Calculated properties

PBEsol run on Ni3 Si2 Sr1 (P6/mmm) finished: bulk modulus B = 129 GPa
HSE06 run on Ba2CuO2F (R-3m) finished: formation energy per atom = -2.47 eV/atom